Simulation summary

Task: estimate the detailed balance with unit sticking on r²SCAN+rVV10//rev-vdW-DF2 result for Si₂H₆ on Si-terminated Mo₃Si(110) (remark: the same calculation in rev-vdW-DF2 missed its lab check on binding energies; an adsorbate has partly split).
Answer: desorption rate constant at 200 °C, log10(k/s⁻¹) -1.6, desorption rate constant at 300 °C, log10(k/s⁻¹) 1.7 and desorption rate constant at 400 °C, log10(k/s⁻¹) 4.1

Task: estimate the r2SCAN result for an O atom (bonded to 1 In, 2 Ga and 1 Zn; 2.71 Å from the defect) at an O vacancy (charge 0; the missing O was bonded to 3 In and 1 Zn; nearest metals In at 1.4 Å, In at 2.0 Å, In at 2.7 Å, Zn at 2.7 Å and Ga at 3.1 Å) in InGaZnO₄ quenched into the amorphous state at 3 K ps⁻¹ (remark: not checked against measurements; a learned potential made the glass; it may ionize in a larger cell; with the core hole its sign may differ).
Answer: initial-state O 1s core-level binding energy shift relative to the O average in the defect-free film 0.42 eV and O 1s binding energy shift in the initial-state approximation, relative to the same atom without the defect 0.37 eV

Task: estimate the scalar-relativistic LDA result for the cobalt–cadmium neutral-atom pair in isolation (lowest state identified, spin-unrestricted SCF) (remark: unlike r2SCAN's).
Answer: number of unpaired electrons (nα − nβ) at r = 0.45 Å 1 and number of unpaired electrons (nα − nβ) at r = 1.1 Å 1

Task: estimate the r²SCAN on r²SCAN+rVV10 geometries result for a surface Al atom (bonded to 3 O, and to I of the adsorbate; 0.3 Å above the adsorbate-free surface's top heavy atom) beside intact adsorbed SiH2I2 on clean (0001) face of Al₂O₃ in the alpha phase (surface concentration Γ = 0.73 nm⁻²) (remark: at best metastable, as a reacted form is lower).
Answer: ground-state Bader charge of Al 2.44 e and Q_Bader of Al (final state, incl. core-hole charge) 2.70 e

Task: estimate the BEEF-vdW on rescaled rev-vdW-DF2 geometries result for subsurface interstitial O under the Al-terminated Al3Ta(110) surface (the most weakly bound atom of an adsorbed layer of 10.0 O atoms/nm² (7 per cell), with the others left on the surface, most stable site 2.15 to 5 Å deep) (remark: the same calculation in rev-vdW-DF2 missed its lab check on pure metals; reference state: metastable, as a structure with one of the layer's atoms under the surface lies lower).
Answer: energy with respect to surface-adsorbed O 1.99 eV

Q: What does rev-vdW-DF2 with HSE06 band edges give for the point defect La_Sn in romarchite (SnO) (atoms exchanged with reservoirs of the pure elements) (remark: an unsure finite-size correction; not checked against measurements)?
A: The formation energy for EF in the middle of the band gap is -3.28 eV and the preferred defect charge q with the electron chemical potential at mid-gap is 1 e.

Q: What does HISS give for an O vacancy near the a-Al₂O₃/c-In₂O₃(001) (bixbyite) interface (2.5 Å into the bixbyite In2O3 from interface 2, total charge +1, reaction: H in the O vacancy → the vacancy + H on a nearby anion) (remark: one path at one site in one model; not checked against measurements)?
A: The forward reaction barrier is 2.07 eV.

Q: What does ωB97M(2) with measured sublimation enthalpies and rev-vdW-DF2's formation energy of the solid give for the reaction Ti(N(CH3)2)4(g) + 4 SiHCl3(g) → TiSi2(s) + 2 SiCl4(g) + 4 CH3NCH2(g) + 2 H2(g) + 4 HCl(g) (remark: the same calculation in ωB97M-V missed its lab check)?
A: The heat of reaction at 298 K (ΔH) is 7.00 eV.

Task: estimate the LC-ωPBE-D3(BJ)/SMD//B3LYP-D4 with no outer waters result for the aqueous equilibrium [Ba(H2O)9]²⁺ + C3H2O4²⁻ ⇌ [Ba(C3H2O4)(H2O)6] + 3 H2O (ligand, in any protonation state: malonate) (remark: the same calculation in ωB97M-V/SMD missed its lab check; the method's mean absolute error on like measurements is 8.8 log units).
Answer: log10 K_assoc at T = 25 °C 7.4

Task: estimate the PBEsol ΔSCF on HSE06 geometries result for an Al atom (bonded to 4 O at 1.74 to 1.82 Å; 2.5 Å from the defect's centre; 0.1 Å into the amorphous Al2O3 from the interface) at interstitial H (charge +1; 1.9 Å into the amorphous SiO2 from the interface) in a stack of a-Al₂O₃ on a-SiO₂ (remark: atoms' shifts narrowly missed their lab check; one small model of the interface; the frozen core made Al's shifts 12% off in test molecules).
Answer: defect-induced shift in the Al 2p binding energy of the same atom 1.45 eV, initial-state component of the Al 2p CLS vs. the same atom in the defect-free cell 1.45 eV and final-state term of ΔEB(Al 2p) relative to the same atom in the defect-free model 0.00 eV

Q: What does r2SCAN give for Fe2P-type Pd₂Ge (after r2SCAN structural relaxation)?
A: The a-axis ρ₀λ figure of merit in the constant-mean-free-path approximation is 19.9 ×10⁻¹⁶ Ω m², the ρ₀λ product along c (constant mean free path approximation) is 13.4 ×10⁻¹⁶ Ω m² and the resistivity-mean free path product ρλ in the constant-λ approximation (from the orientationally averaged conductivity) is 17.1 ×10⁻¹⁶ Ω m².

Q: What does PBEsol give for Al segregated at the Σ3 (112)[11̄0] symmetric tilt grain boundary in fcc Cu (area per solute atom of 0.63 nm²) (remark: the same calculation in r2SCAN missed its lab check)?
A: The minimum segregation energy over all sites, relative to a substitutional site in bulk Cu (negative if bound) is -0.11 eV.

Q: What does scalar-relativistic ωB97M-V give for an isolated pair of neutral Ir atoms (lowest electronic state found, relative to the separate atoms) (remark: not checked against measurements; lacks spin-orbit coupling, which matters here)?
A: The E_int at R = 1.8 Å is 1.650 eV, the E_int at R = 2 Å is -1.747 eV and the E_int at R = 2.2 Å is -2.462 eV.

Q: What does B2GP-PLYP-D3(BJ)//ωB97X-D3(BJ) give for the gas-phase dissociative electron attachment e⁻ + SeH(NEtMe) → Se(NEtMe) + H⁻ (remark: not checked against measurements)?
A: The Eth (thermochemical, 0 K) is 2.10 eV.

Q: What does r2SCAN give for AlN in P63mc (wurtzite structure, in shear on (10-10) along [0001], other stresses relaxed)?
A: The relative volume change at 1.4% shear strain is 0.0 %, the relative volume change at 3.5% shear strain is 0.0 %, the relative volume change at 7% shear strain is -0.1 %, the relative volume change at 10.5% shear strain is -0.2 %, the relative volume change at 14% shear strain is -0.3 % and the relative volume change at 17.5% shear strain is -0.5 %.

Task: estimate the r²SCAN-D4/SMD//B3LYP-D4 with 12 explicit outer waters result for the reaction [CoCl(H₂O)₅]²⁺(aq) + Cl⁻(aq) ⇌ [CoCl₂(H₂O)₄]⁺(aq) + H₂O (remark: the same calculation in ωB97M-V/SMD missed its lab check; the method's mean absolute error on like measurements is 1.9 log units).
Answer: log10 K_assoc at T = 25 °C -0.6

Task: estimate the ωB97X-D3(BJ) result for the gas-phase oxidative addition Ir(acac)(cod) + NH3 → IrH(acac)(NH2)(cod) (acac: acetylacetonate, cod: 1,5-cyclooctadiene) (remark: a species has a lower, rearranged form).
Answer: entropy of reaction at 298 K and 1 bar -154.4 J/(mol K) and ΣZPE(products) − ΣZPE(reactants) 7.0 kJ mol⁻¹

Task: estimate the r²SCAN ΔSCF on r²SCAN+rVV10 geometries result for a surface As atom (bonded to 3 Ga, and to Ga of the adsorbate; 0.2 Å below the adsorbate-free surface's top heavy atom) beside reacted GaMe3 (split into C2H6Ga (on As) and CH3 (on Ga)) on bare GaAs(110) (coverage 0.74 per nm²) (remark: its lab check passed, but had no case like this; its calibration, in a metal, may not carry over; other products may be lower).
Answer: As 3d5/2 BE (vs. E_vac of the adsorbate-free surface, one-point calibration to experiment) 45.87 eV

Task: estimate the scalar-relativistic Hartree-Fock result for the vanadium–zinc neutral-atom pair in isolation (lowest state identified, spin-unrestricted SCF) (remark: unlike r2SCAN's).
Answer: number of unpaired electrons (nα − nβ) at r = 0.5 Å 5, number of unpaired electrons (nα − nβ) at r = 0.6 Å 5 and number of unpaired electrons (nα − nβ) at r = 1 Å 5

Task: estimate the harmonic transition-state theory on optB88-vdW//rev-vdW-DF2 result for the reaction dmbd* → CH3C(CH)C(CH2)CH3* + H* on Ru(10-11) (dmbd: 2,3-dimethylbutadiene) (remark: the same calculation in rev-vdW-DF2 missed its lab check on barriers).
Answer: decadic logarithm of the forward rate coefficient in s⁻¹ at 200 °C 9.9, decadic logarithm of the forward rate coefficient in s⁻¹ at 300 °C 10.5, decadic logarithm of the forward rate coefficient in s⁻¹ at 400 °C 11.0, lg(k_rev/s⁻¹) at 300 °C, site-normalised, unit coverages 6.6 and log₁₀ of the surface reaction probability per collision from the gas phase at 300 °C 0.0

Task: estimate the r²SCAN+rVV10//rev-vdW-DF2 result for the reaction NH* + O* → OH* + N* on Si-terminated MnP-type RhSi(011) (axes b < a < c) (remark: the same calculation in rev-vdW-DF2 missed its lab check; a lower minimum lies just before the saddle; the top lies below the separated reactants or products).
Answer: activation energy Ea (reference: reactants adsorbed separately) -0.01 eV

Q: What does r2SCAN give for Cl on As's site in zinc-blende InAs in F-43m (charge +2) (remark: the host's gap nearly or wholly closes in this functional)?
A: The radial force constant kr between Cl and each of its 4 nearest In neighbours is -0.2 eV/Å².

Q: What does harmonic transition-state theory on r²SCAN+rVV10//rev-vdW-DF2 give for cleavage of chlorine from surface-bound WO₂Cl, with WO₂ and Cl both staying adsorbed, on tetragonal WSi₂(112) terminated by silicon (remark: the same calculation in rev-vdW-DF2 missed its lab check on barriers; the saddle has no imaginary mode on a rigid slab; the surface itself rearranges)?
A: The decadic logarithm of the forward rate coefficient in s⁻¹ at 200 °C is 7.8, the decadic logarithm of the forward rate coefficient in s⁻¹ at 300 °C is 8.6 and the decadic logarithm of the forward rate coefficient in s⁻¹ at 400 °C is 9.1.

Task: estimate the ωB97X-D3(BJ) result for the vapor-phase conversion of TiBr₄ to Ti(N(CH₃)₂)Br₃ by protonolysis with HN(CH₃)₂ (byproduct HBr).
Answer: Δ‡S at 298 K and 1 bar (singlet PES, referenced to separated reactants) -148.6 J/(mol K) and ZPE correction to the singlet barrier height measured from the isolated reactants -13.8 kJ mol⁻¹